DFT results

[r²SCAN on r²SCAN+rVV10 geometries] glassy CaMgSi₂O₆, one H2 molecule, lowest-energy interstitial site of one cell, centre 2.6 Å from the nearest pristine host atom, shortest contact with the host H···O 2.42 Å (remark: not checked against measurements; a learned potential made the glass): E(host + dissolved gas) − E(host) − E(free gas) = -0.10 eV
[PBEsol on r²SCAN geometries] zirconium nitride (Fm3̄m), magnesium dopant on a zirconium site (remark: not checked against measurements): solution energy of Mg relative to bulk Mg and bulk Zr = 1.59 eV
[r²SCAN+rVV10 on r²SCAN geometries] extra yttrium atom in organosilicate glass (SiCOH) with one methyl group per three Si, defect charge 0, energetically preferred site of each cell, arithmetic mean over cells (remark: not checked against measurements; the glass is a bond-switching model): solution energy with respect to elemental bulk Y = 0.40 eV, solution energy with a gas-phase Y atom as reference = -3.93 eV
[PBEsol on r²SCAN geometries] interstitial Fe atom in OSG (SiCOH) with two methyl groups per three Si atoms, defect charge 0, energetically preferred site of each cell, arithmetic mean over cells (remark: not checked against measurements; the glass is a bond-switching model): solution energy with respect to elemental bulk Fe = 4.28 eV, solution energy with a gas-phase Fe atom as reference = -1.38 eV
[RPBE on r²SCAN geometries] rhodium aluminide (Pm3̄m), lanthanum dopant on an aluminum site (remark: not checked against measurements): solution energy of La relative to bulk La and bulk Al = 3.27 eV
[r²SCAN+rVV10 on r²SCAN geometries] interstitial Ni atom in a-SiC:H with 42% H, charge state +2, EF at midgap, averaged over the lowest-energy site of each cell (remark: not checked against measurements; the glass is a bond-switching model): solution energy with respect to elemental bulk Ni = 3.85 eV, solution energy with a gas-phase Ni atom as reference = -0.99 eV
[PBEsol on r²SCAN geometries] an extra Sb atom in amorphous sp²-bonded BN, charge +1, Fermi level at mid-gap, mean over cells' lowest sites (remark: not checked against measurements; the glass is a bond-switching model; the guest binds to a flaw of the glass in some cells; the glass settled further in some cells): solution energy with respect to elemental bulk Sb = 1.47 eV, solution energy with a gas-phase Sb atom as reference = -1.63 eV
[RPBE on rescaled r²SCAN geometries] NbN (P-6m2), Cl trapped at a vacancy of N, Cl next to 6 Nb and 8 N, including the vacancy's formation, Cl taken from Cl2 gas, removed N referred to the pure element (remark: not checked against measurements): solution energy without ZPE correction = 4.26 eV, ZPE-corrected solution energy (ZPE from r2SCAN) = 4.32 eV
[PBEsol on r²SCAN geometries] titanium disilicide (Cmcm), gold dopant on a silicon site, energetically preferred site among the inequivalent ones (remark: not checked against measurements): solution energy of Au relative to bulk Au and bulk Si = 0.32 eV
[PBE0-D3(BJ) on r²SCAN+rVV10 geometries] amorphous WO3, one He atom, at one cell's lowest site, centred 3.01 Å from the nearest atom of the undisturbed glass, closest contact He to O 3.02 Å (remark: not checked against measurements; a learned potential made the glass; its cells are open ones, with large voids): E(host + dissolved gas) − E(host) − E(free gas) = -0.04 eV
[r²SCAN] excess Zn atom in non-crystalline Ni₅₀Zr₅₀, relaxed from the largest voids, site-averaged (remark: not checked against measurements; a learned potential made the glass): solution energy with respect to elemental bulk Zn = -0.01 eV, solution energy at the transition state of the lowest-barrier hop (bulk Zn reference) = 0.75 eV
[PBEsol on rescaled r²SCAN geometries] hafnium nitride (Fm3̄m), He bound to the Hf vacancy, 6-fold N-coordinated He, E_f(V_Hf) included, relative to He(g) and removed Hf in its elemental phase (remark: not checked against measurements): solution energy without ZPE correction = 2.86 eV, ZPE-corrected solution energy (ZPE from r2SCAN) = 2.95 eV
[DD-PBE0 on r²SCAN geometries] excess Ni atom in non-crystalline La₂O₃, charge state +2, EF at midgap, averaged over the lowest-energy site of each cell (remark: not checked against measurements; a learned potential made the glass; the glass settled further in some cells): solution energy with a gas-phase Ni atom as reference = -3.73 eV
[RPBE on r²SCAN geometries] Ta4N5 (I4/m), Mn on Ta's site (remark: not checked against measurements): solution energy of Mn relative to bulk Mn and bulk Ta = 1.88 eV
[PBEsol on rescaled r²SCAN geometries] CoTi (Pm-3m), interstitial C, most stable site, C next to 2 Co and 4 Ti, C taken from CH4 with release of H2 (remark: not checked against measurements; run without spin, though r2SCAN and PBEsol would make the crystal ferromagnetic): solution energy without ZPE correction = 0.49 eV, ZPE-corrected solution energy (ZPE from r2SCAN) = -0.04 eV
[RPBE on r²SCAN geometries] excess P atom in non-crystalline W₃₆Si₁₄N₅₀, relaxed from the largest voids, site-averaged (remark: not checked against measurements; a learned potential made the glass; the glass settled further at some sites): solution energy with respect to elemental bulk P = 0.41 eV
[r²SCAN+rVV10 on rescaled r²SCAN geometries] vanadium aluminum carbide (P6₃/mmc), Cl bound to the C vacancy, relative to the defect-free crystal, Cl adjacent to 6 V, HCl as Cl source and H₂ as by-product, pure C as reservoir for the removed C (remark: not checked against measurements): solution energy without ZPE correction = 4.59 eV, ZPE-corrected solution energy (ZPE from r2SCAN) = 4.62 eV
[r²SCAN] interstitial Cr atom in amorphous hydrogenated silicon carbonitride, a-SiCN:H, containing 39 at.% H, charge state +3, EF at midgap, averaged over the lowest-energy site of each cell (remark: not checked against measurements; the glass is a bond-switching model; the glass settled further in some cells): solution energy with respect to elemental bulk Cr = 6.15 eV, solution energy with a gas-phase Cr atom as reference = 2.66 eV
[RPBE on r²SCAN geometries] VN (P-6m2), interstitial Fe (remark: not checked against measurements): Fe defect formation energy (reference: elemental bulk Fe) = 7.26 eV
[PBEsol on rescaled r²SCAN geometries] trinickel silicide (Pm3̄m), I bound to the Si vacancy, I coordinated by 12 Ni, vacancy formation energy included, I referenced to I2 gas and removed Si to elemental Si (remark: not checked against measurements): solution energy without ZPE correction = 4.15 eV, ZPE-corrected solution energy (ZPE from r2SCAN) = 4.17 eV
[PBEsol on r²SCAN geometries] excess Co atom in non-crystalline GeS₂, charge state +3, EF at midgap, averaged over the lowest-energy site of each cell (remark: not checked against measurements; a learned potential made the glass; the guest binds to a flaw of the glass in some cells; charge or spin leaves the guest in some cells; an electronic state is unsure; this method may prefer other sites): solution energy with respect to elemental bulk Co = 3.45 eV, solution energy with a gas-phase Co atom as reference = -2.37 eV
[r²SCAN] an extra Li atom in amorphous Ti35Al15N50, relaxed from the largest voids, mean over sites (remark: not checked against measurements; a learned potential made the glass): solution energy with respect to elemental bulk Li = -0.58 eV
[r²SCAN] excess Zr atom in non-crystalline TiSi, relaxed from the largest voids, site-averaged (remark: not checked against measurements; a learned potential made the glass): solution energy with respect to elemental bulk Zr = -0.54 eV
[HSE06 on r²SCAN geometries] excess Mo atom in non-crystalline As₂Se₃, charge state +2, EF at midgap, averaged over the lowest-energy site of each cell (remark: not checked against measurements; a learned potential made the glass; the guest binds to a flaw of the glass in some cells): solution energy with a gas-phase Mo atom as reference = -4.88 eV
[RPBE on r²SCAN geometries] zirconium (P6₃/mmc), substitutional platinum atom (remark: not checked against measurements): Pt defect formation energy (reference: elemental bulk Pt) = -1.19 eV
[HSE06 on r²SCAN geometries] isolated Ga atom dissolved interstitially in an amorphous Si-rich SiN:H dielectric (H atomic fraction 13%), charge state +3, EF at midgap, averaged over the lowest-energy site of each cell (remark: not checked against measurements; the glass is a bond-switching model): solution energy with a gas-phase Ga atom as reference = 2.27 eV
[r²SCAN] excess Co atom in non-crystalline La₂Hf₂O₇, charge state +3, EF at midgap, averaged over the lowest-energy site of each cell (remark: not checked against measurements; a learned potential made the glass; the glass settled further in some cells): solution energy with respect to elemental bulk Co = 1.76 eV, solution energy with a gas-phase Co atom as reference = -2.86 eV
[RPBE on r²SCAN geometries] tungsten carbide (P6̄m2), titanium dopant on a tungsten site, chemical potentials bounded by the elemental phases or spontaneous vacancy formation, competing compounds not considered (remark: not checked against measurements; may not be converged with the cell's size): defect formation energy of dissolved Ti, W-rich chemical potentials, bulk Ti reference = 0.16 eV, defect formation energy of dissolved Ti, C-rich chemical potentials, bulk Ti reference = -0.25 eV
[r²SCAN] molybdenum phosphide (P6̄m2), potassium dopant on a molybdenum site, chemical potentials bounded by the elemental phases or spontaneous vacancy formation, competing compounds not considered (remark: not checked against measurements): defect formation energy of dissolved K, Mo-rich chemical potentials, bulk K reference = 5.31 eV, defect formation energy of dissolved K, P-rich chemical potentials, bulk K reference = 3.90 eV
[r²SCAN] excess Ir atom in non-crystalline Zn₂SiO₄, charge state +3, EF at midgap, averaged over the lowest-energy site of each cell (remark: not checked against measurements; a learned potential made the glass): solution energy with respect to elemental bulk Ir = 2.83 eV, solution energy with a gas-phase Ir atom as reference = -4.27 eV
[r²SCAN] divanadium nitride (P3̄1m), iridium interstitial (remark: not checked against measurements): Ir defect formation energy (reference: elemental bulk Ir) = 4.61 eV
[r²SCAN+rVV10 on r²SCAN geometries] Zn atom inserted into amorphous SiOCN containing 11% H, charge state +1, EF at midgap, averaged over the lowest-energy site of each cell (remark: not checked against measurements; the glass is a bond-switching model): solution energy with respect to elemental bulk Zn = 2.14 eV, solution energy with a gas-phase Zn atom as reference = 0.45 eV